DFT results

## In2O3 in the amorphous phase, O atom (bonded to 4 In; 3.74 Å from the defect) at interstitial H (charge +1; as a hydroxyl; nearest metals In at 2.6 Å, In at 2.6 Å, In at 2.6 Å, In at 2.7 Å and In at 2.8 Å)
DFT (r2SCAN) results
remark: not checked against measurements; a learned potential made the glass; without the cell's charged background, about 0.2 eV higher per unit of positive charge; with the core hole its sign may differ
initial-state O 1s binding-energy shift (relative to its element's mean in the defect-free film): 0.28 eV
initial-state O 1s binding-energy shift (relative to the same atom without the defect): 0.10 eV

## Ga2O3 in the amorphous phase, O atom (bonded to 3 Ga; 3.05 Å from the defect) at interstitial H (charge -1; as a hydroxyl; nearest metals Ga at 2.4 Å, Ga at 2.5 Å, Ga at 2.7 Å, Ga at 2.7 Å and Ga at 2.8 Å)
DFT (r2SCAN) results
remark: not checked against measurements; a learned potential made the glass; metals trap two of the electrons; without the cell's charged background, about 0.2 eV higher per unit of positive charge; with the core hole its sign may differ
initial-state O 1s binding-energy shift (relative to its element's mean in the defect-free film): -0.12 eV
initial-state O 1s binding-energy shift (relative to the same atom without the defect): 0.05 eV